Computed values

SevenNet-l3i5+D3(BJ) (machine-learned potential) gives the (10-11) face of Ca2PbBr6 (P-31m) (9.0 Å film) a surface energy γ of 0.26 J/m^2.
SOGGA11 predicts that IrRh3Al12 (Imm2) has an enthalpy of formation of -0.74 eV/atom.
DFT (LDA) gives a 2D slab of MoSSe (R3m) (1 layer) (remark: doubtful) a harmonic average of the effective mass of holes over crystal directions of 0.643 mₑ.
DFT-r2SCAN predicts that the point defect In_Si in Co2HfSi2 (I4/mmm) (1 in 10) has a lattice parameter a of 3.737 Å, a unit cell dimension c of 9.677 Å, a ⟨d_NN⟩ (dopant site, 5-fold coordination) of 2.439 Å and a relative change in mean atomic volume of 3.413 %.
DFT-PBEsol gives Pd3AuCu2Sn8 (Pm) an enthalpy of formation of -0.30 eV/atom.
DFT (LDA) gives Ta2W2O11 (R-3m) a computed largest gap near E_F of 2.684 eV and a computed occupied-unoccupied gap of 2.684 eV.
DFT-PBEsol predicts that the neutral point defect Va_Ge (site 1 of 2) in Y6Ge3Se2Te (C2/m) (36-atom cell, from the pure elements) has a defect formation enthalpy ΔH_f of 2.07 eV.
rev-vdW-DF2 predicts that the (11-20) face of Au3Sb2 (R-3m) (5.9 Å film) has an electronic DOS in a window of about ±0.2 eV centered on the Fermi energy of 0.493 states/eV per atom.
DFT-r2SCAN gives the (1 1 0) face of Ti5Ni3 (P4/mmm) (4.2 Å film) a surface energy γ of 1.93 J/m^2.
DFT-PBEsol gives the (1 1 0) face of L21 TiNi2Ga (8.2 Å film) an electronic DOS in a window of about ±0.2 eV centered on the Fermi energy of 0.724 states/eV per atom.
HSE12 gives the neutral point defect Va_Y in YMnRuC2 (I-4m2) (25-atom cell) an electronic DOS in a window of about ±0.4 eV centered on the Fermi energy of 0.267 states/eV per atom, a degree of spin polarisation around E_F of -1.45 %, a cell spin magnetic moment of 10.5 Bohr magnetons and a largest on-site spin moment of 2.802 Bohr magnetons.
DFT-HSE06 gives CdHg2S3 (Cmc2_1) a volume per atom of 25.8 Å3/atom.